compound; case; functional; remark; initial-state ΔBE(O 1s) vs. the O mean in the defect-free film [eV]; initial-state ΔBE(O 1s) vs. the same atom without the defect [eV]
low-density amorphous InGaZnO4 (4.75 g/cm³); "O atom (bonded to 2 In and 1 Ga; 3.71 Å from the defect) at interstitial H (charge -1; as a hydroxyl; nearest metals Ga at 2.4 Å, Zn at 2.7 Å, In at 2.7 Å, In at 2.9 Å and Ga at 2.9 Å)"; r2SCAN; "not checked against measurements; a learned potential made the glass; it may ionize in a larger cell; metals trap two of the electrons, and in HSE06 such forms are almost never as stable as charge +1; without the cell's charged background, about 0.2 eV higher per unit of positive charge; with the core hole its sign may differ"; -0.48; -0.01
amorphous 4:2:3 indium-gallium-zinc oxide; "O atom (bonded to 2 In and 1 Ga; 3.00 Å from the defect) at an O vacancy (charge 0; the missing O was bonded to 1 In and 2 Ga; nearest metals Ga at 1.5 Å, In at 1.7 Å, Ga at 2.9 Å, In at 3.0 Å and Zn at 3.2 Å)"; r2SCAN; "not checked against measurements; a learned potential made the glass; with the core hole its sign may differ"; -0.18; -0.23
amorphous In-Zn oxide (In:Zn = 1:3); "O atom (bonded to 4 Zn; 3.13 Å from the defect) at interstitial H (charge -1; as a hydroxyl; nearest metals Zn at 2.2 Å, Zn at 2.4 Å, Zn at 2.4 Å, In at 2.6 Å and Zn at 2.7 Å)"; r2SCAN; "not checked against measurements; a learned potential made the glass; it may ionize in a larger cell; metals trap two of the electrons, and in HSE06 such forms are almost never as stable as charge +1; includes a lasting rearrangement of the glass; without the cell's charged background, about 0.2 eV higher per unit of positive charge; with the core hole its sign may differ"; -0.05; 0.19
amorphous In-Ga-Zn oxide (In:Ga:Zn = 4:1:1); "O atom (bonded to 2 In and 2 Ga; 2.94 Å from the defect) at an O vacancy holding one H (charge +1; as H on metal; the missing O was bonded to 3 In and 1 Ga; nearest metals In at 2.2 Å, In at 2.3 Å, Zn at 2.8 Å, In at 2.8 Å and Ga at 3.3 Å)"; r2SCAN; "not checked against measurements; a learned potential made the glass; without the cell's charged background, about 0.2 eV higher per unit of positive charge; with the core hole its sign may differ"; 0.36; 0.01
amorphous 2:1:1 indium-gallium-zinc oxide; "O atom (bonded to 2 In and 1 Ga; to 2 In, 1 Ga and 1 Zn without the defect; 1.36 Å from the defect) at interstitial H (charge -1; as a hydroxyl; nearest metals Zn at 2.1 Å, Zn at 2.3 Å, Ga at 2.3 Å, In at 2.7 Å and In at 3.0 Å)"; r2SCAN; "not checked against measurements; a learned potential made the glass; it may ionize in a larger cell; metals trap two of the electrons, and in HSE06 such forms are almost never as stable as charge +1; without the cell's charged background, about 0.2 eV higher per unit of positive charge; with the core hole its sign may differ"; -0.60; -0.14
amorphous In-Ga-Zn oxide (In:Ga:Zn = 1:1:2); "O atom (bonded to 2 In and 2 Zn; 2.96 Å from the defect) at an O vacancy holding two H (charge +2; as one H on metal and a hydroxyl; the missing O was bonded to 1 In, 1 Ga and 2 Zn; nearest metals In at 2.0 Å, Zn at 2.2 Å, Zn at 2.4 Å, Ga at 2.6 Å and Zn at 3.5 Å)"; r2SCAN; "not checked against measurements; a learned potential made the glass; includes a lasting rearrangement of the glass; without the cell's charged background, about 0.2 eV higher per unit of positive charge; with the core hole its sign may differ"; 0.57; 0.12
amorphous 3:1:2 indium-gallium-zinc oxide; "O atom (bonded to 2 In, 1 Ga and 1 Zn; 3.18 Å from the defect) at an O vacancy holding one H (charge +1; as H on metal; the missing O was bonded to 2 In and 1 Ga; nearest metals In at 2.0 Å, In at 2.4 Å, Ga at 2.4 Å, Ga at 3.2 Å and Zn at 3.5 Å)"; r2SCAN; "not checked against measurements; a learned potential made the glass; without the cell's charged background, about 0.2 eV higher per unit of positive charge; with the core hole its sign may differ"; -0.37; -0.09
amorphous 1:3:2 indium-gallium-zinc oxide; "O atom (bonded to 1 In and 2 Ga; 3.24 Å from the defect) at an O vacancy (charge 0; the missing O was bonded to 2 In and 1 Ga; nearest metals In at 1.6 Å, Ga at 1.9 Å, In at 2.0 Å, Ga at 3.2 Å and Ga at 3.2 Å)"; r2SCAN; "not checked against measurements; a learned potential made the glass; with the core hole its sign may differ"; 0.42; 0.04
amorphous In-Ga oxide (In:Ga = 1:1); "O atom (bonded to 3 In and 1 Ga; 3.12 Å from the defect) at interstitial H (charge +1; as a hydroxyl; nearest metals In at 2.6 Å, In at 2.7 Å, In at 2.7 Å, In at 3.0 Å and Ga at 3.0 Å)"; r2SCAN; "not checked against measurements; a learned potential made the glass; includes a lasting rearrangement of the glass; without the cell's charged background, about 0.2 eV higher per unit of positive charge; with the core hole its sign may differ"; 0.03; -0.02
amorphous In2O3; "O atom (bonded to 3 In; 3.16 Å from the defect) at an O vacancy (charge 0; the missing O was bonded to 3 In; nearest metals In at 1.8 Å, In at 1.8 Å, In at 2.5 Å, In at 3.4 Å and In at 3.7 Å)"; r2SCAN; "not checked against measurements; a learned potential made the glass; with the core hole its sign may differ"; 0.04; 0.01
amorphous In-Zn oxide (In:Zn = 1:5); "O atom (bonded to 1 In and 3 Zn; 2.44 Å from the defect) at interstitial H (charge -1; as a hydroxyl; nearest metals Zn at 2.4 Å, Zn at 2.4 Å, Zn at 2.6 Å, Zn at 2.8 Å and Zn at 2.9 Å)"; r2SCAN; "not checked against measurements; a learned potential made the glass; it may ionize in a larger cell; metals trap two of the electrons, and in HSE06 such forms are almost never as stable as charge +1; includes a lasting rearrangement of the glass; without the cell's charged background, about 0.2 eV higher per unit of positive charge; with the core hole its sign may differ"; -0.10; 0.10
amorphous Ga2O3; "O atom (bonded to 3 Ga; 3.97 Å from the defect) at interstitial H (charge -1; as H on metal; nearest metals Ga at 1.6 Å, Ga at 2.1 Å, Ga at 2.8 Å, Ga at 2.8 Å and Ga at 3.5 Å)"; r2SCAN; "not checked against measurements; a learned potential made the glass; usually not the lowest form at this charge; without the cell's charged background, about 0.2 eV higher per unit of positive charge; with the core hole its sign may differ"; 0.03; -0.41
amorphous 2:2:1 indium-gallium-zinc oxide; "O atom (neighbours In at 2.06 Å (which has 5 O), In at 2.07 Å (5 O), In at 2.09 Å (5 O); 2.73 Å from the defect) at interstitial H (charge -1; as H on metal; nearest metals Zn at 1.6 Å, In at 2.3 Å, In at 2.6 Å, Ga at 3.4 Å and In at 3.6 Å)"; r2SCAN; "not checked against measurements; a learned potential made the glass; usually not the lowest form at this charge; without the cell's charged background, about 0.2 eV higher per unit of positive charge; with the core hole its sign may differ"; -0.05; -0.31
Ga-Zn-O in the amorphous phase (Ga:Zn at. ratio 1:1); "O atom (bonded to 2 Ga and 2 Zn; 2.92 Å from the defect) at an O vacancy holding one H (charge +1; as H on metal; the missing O was bonded to 1 Ga and 3 Zn; nearest metals Zn at 1.7 Å, Zn at 1.8 Å, Zn at 2.6 Å, Ga at 3.2 Å and Ga at 3.2 Å)"; r2SCAN; "not checked against measurements; a learned potential made the glass; includes a lasting rearrangement of the glass; without the cell's charged background, about 0.2 eV higher per unit of positive charge; with the core hole its sign may differ"; 0.73; 0.58
amorphous 10:1:1 indium-gallium-zinc oxide; "O atom (bonded to 3 In; 2.79 Å from the defect) at an O vacancy (charge +2; the missing O was bonded to 4 In; nearest metals In at 2.1 Å, In at 2.4 Å, In at 2.6 Å, In at 2.6 Å and Zn at 3.4 Å)"; r2SCAN; "not checked against measurements; a learned potential made the glass; without the cell's charged background, about 0.2 eV higher per unit of positive charge; with the core hole its sign may differ"; -0.21; 0.26
In-Ga-O in the amorphous phase (In:Ga at. ratio 3:1); "O atom (bonded to 4 In; 2.86 Å from the defect) at an O vacancy holding one H (charge -1; as H on metal; the missing O was bonded to 2 In and 2 Ga; nearest metals Ga at 2.0 Å, In at 2.2 Å, In at 2.4 Å, Ga at 2.5 Å and Ga at 3.3 Å)"; r2SCAN; "not checked against measurements; a learned potential made the glass; it may ionize in a larger cell; metals trap two of the electrons, and in HSE06 such forms are almost never as stable as charge +1; includes a lasting rearrangement of the glass; without the cell's charged background, about 0.2 eV higher per unit of positive charge; with the core hole its sign may differ"; 0.09; -0.02
amorphous 1:1:4 indium-gallium-zinc oxide; "O atom (bonded to 1 Ga and 3 Zn; 2.87 Å from the defect) at an O vacancy holding one H (charge +1; as H on metal; the missing O was bonded to 2 Ga and 1 Zn; nearest metals Zn at 1.9 Å, Ga at 1.9 Å, Ga at 1.9 Å, Ga at 3.2 Å and Ga at 3.4 Å)"; r2SCAN; "not checked against measurements; a learned potential made the glass; without the cell's charged background, about 0.2 eV higher per unit of positive charge; with the core hole its sign may differ"; 0.08; 0.17
amorphous 2:3:1 indium-gallium-zinc oxide; "O atom (bonded to 1 In, 1 Ga and 1 Zn; 3.52 Å from the defect) at an O vacancy (charge 0; the missing O was bonded to 2 In, 1 Ga and 1 Zn; nearest metals Ga at 1.6 Å, In at 1.7 Å, Zn at 2.1 Å, In at 2.5 Å and In at 3.5 Å)"; r2SCAN; "not checked against measurements; a learned potential made the glass; with the core hole its sign may differ"; 0.06; -0.11
In-Zn-O in the amorphous phase (In:Zn at. ratio 1:2); "O atom (bonded to 1 In and 3 Zn; 2.73 Å from the defect) at interstitial H (charge +1; as a hydroxyl; nearest metals Zn at 2.3 Å, Zn at 2.4 Å, In at 2.4 Å, Zn at 2.4 Å and In at 2.8 Å)"; r2SCAN; "not checked against measurements; a learned potential made the glass; without the cell's charged background, about 0.2 eV higher per unit of positive charge; with the core hole its sign may differ"; 0.18; 0.13
amorphous 1:3:6 indium-gallium-zinc oxide; "O atom (bonded to 2 Ga and 1 Zn; 3.11 Å from the defect) at interstitial H (charge -1; as a hydroxyl; nearest metals Zn at 2.5 Å, Zn at 2.6 Å, In at 2.7 Å, Ga at 3.0 Å and Zn at 3.0 Å)"; r2SCAN; "not checked against measurements; a learned potential made the glass; it may ionize in a larger cell; metals trap two of the electrons, and in HSE06 such forms are almost never as stable as charge +1; includes a lasting rearrangement of the glass; without the cell's charged background, about 0.2 eV higher per unit of positive charge; with the core hole its sign may differ"; 0.31; -0.13
amorphous 5:1:3 indium-gallium-zinc oxide; "O atom (bonded to 1 In, 1 Ga and 1 Zn; 3.21 Å from the defect) at an O vacancy (charge 0; the missing O was bonded to 2 In, 1 Ga and 1 Zn; nearest metals Ga at 1.8 Å, In at 2.1 Å, In at 2.1 Å, Zn at 2.5 Å and Ga at 3.5 Å)"; r2SCAN; "not checked against measurements; a learned potential made the glass; with the core hole its sign may differ"; 0.03; 0.02
amorphous 5:1:6 indium-gallium-zinc oxide; "O atom (bonded to 1 In, 1 Ga and 1 Zn; to 2 In, 1 Ga and 1 Zn without the defect; 2.42 Å from the defect) at interstitial H (charge +1; as a hydroxyl; nearest metals In at 2.6 Å, In at 2.6 Å, In at 2.7 Å, In at 2.8 Å and Zn at 3.5 Å)"; r2SCAN; "not checked against measurements; a learned potential made the glass; includes a lasting rearrangement of the glass; without the cell's charged background, about 0.2 eV higher per unit of positive charge; with the core hole its sign may differ"; 0.02; -0.61